Sc₃YSi₆N₈O₆ in Cm by LDA (remark: doubtful: it includes the strain energy of another functional's geometry) => alloy formation enthalpy from the P-421m parent compounds Y₂Si₃N₄O₃ and Sc₂Si₃N₄O₃ 0.921 meV atom⁻¹
ScYSi₃N₄O₃ in Cmm2 by PBEsol (remark: doubtful: the cell and its end members may not have kept one structure) => alloy formation enthalpy from the P-421m parent compounds Y₂Si₃N₄O₃ and Sc₂Si₃N₄O₃ 3.397 meV atom⁻¹